First-principles data

* aminated m-HfO2(001) with 3.8 bridging NH2/nm² and 3.8 bridging OH/nm², surface Hf atom (bonded to 5 O and N, and to F of the adsorbate; 1.3 Å below the adsorbate-free surface's top heavy atom) beside reacted F2 (split into F (on N) and F (on Hf)), surface coverage 0.95 nm⁻²: PBEsol ΔSCF on r²SCAN+rVV10 geometries (remark: its lab check passed, but had no case like this; the surface is metastable, as it has a lower form; other products may be lower; less sure for a transition metal in a compound) core-level Hf 4f7/2 binding-energy shift (relative to the substrate's own line) 0.08 eV
* aqueous-phase [Zn(C3H4N2)2(OH)(H2O)2]+, trigonal bipyramidal, singlet, ligand bound by 2 ring N, protonated at ring N ×2; ligand, in any protonation state: pyrazole: ωB97M-V/SMD//B3LYP-D4 with 12 explicit outer waters total intrinsic atomic orbital charge on the outer waters 0.14 e
* amorphous indium gallium zinc oxide with an atomic ratio of In:Ga:Zn = 1:3:6, Zn atom (bonded to 4 O; to 5 O without the defect; 2.81 Å from the defect) at interstitial H (charge +1; as a hydroxyl; nearest metals Ga at 2.4 Å, Ga at 2.5 Å, Zn at 2.8 Å, In at 3.4 Å and Zn at 3.5 Å): HSE06 on r²SCAN geometries (remark: such values missed their lab check; a learned potential made the glass) quadrupole coupling C_Q of ⁶⁷Zn -28.1 MHz
* tantalum carbide [Fm-3m], Sb_C, element-rich limits at μi = μi(pure element) or where a vacancy formation energy reaches zero, other compounds neglected: RPBE on r²SCAN geometries (remark: not checked against measurements; may not be converged with the cell's size) solution energy (Ta-rich, Sb from bulk Sb) 7.82 eV, solution energy (C-rich, Sb from bulk Sb) 8.23 eV
* SiMe3Cl adsorbed on bare amorphous Al2O3, molecular adsorption, coverage 0.90 nm⁻²: r²SCAN+rVV10 (remark: one small patch, and a learned potential made the glass; at best metastable, as a reacted form is lower in r2SCAN+rVV10) shortest bond from adsorbate Cl to surface Al 2.43 Å, largest change in Si-Cl bond length on adsorption 0.084 Å, largest change in Si-C bond length on adsorption -0.015 Å
* polar orthorhombic Hf0.5Zr0.5O2 with Ce substituting for 12.5% of the cations, (001) film under -2% biaxial strain, one quasirandom Hf14Zr14Ce4O64 supercell, lowest of the unconstrained polarization-reversal paths found, 32 f.u. reversed: r2SCAN meta-GGA (remark: not checked against measurements) switching barrier 35.5 meV per formula unit
* the reactant complex of the gas-phase protolysis AlCl3 + HBr → AlBrCl2 + HCl, singlet: r²SCAN-D4//ωB97X-D3(BJ) (remark: not checked against measurements) enthalpy at 298 K relative to the separated reactants -34.8 kJ/mol
* NbC [Fm-3m], Zn migration by the vacancy mechanism, on Nb's site, paired with a vacancy of Nb: PBEsol on r²SCAN geometries (remark: not checked against measurements; the ideal crystal is unstable in this method; activation energies built on it missed their lab check) migration barrier (in all three dimensions) 4.42 eV, top of the highest hop in which the guest moves (above the lowest guest-vacancy pair) 0.74 eV